Simulation summary

Calculations on a stack of α-In2Se3-type In2S3 (fourfold side down), α-In2Se3-type In2S3 (fourfold side up) and α-In2Se3-type In2S3 (fourfold side down) (bottom to top) in AbBcA BaCcB CaAbC stacking (sites lettered from the bottom, anions in capitals) with optB86b-vdW (remark: not checked against measurements) yield a valence band maximum relative to the vacuum above of -7.041 eV and a conduction band minimum relative to the vacuum above of -6.235 eV.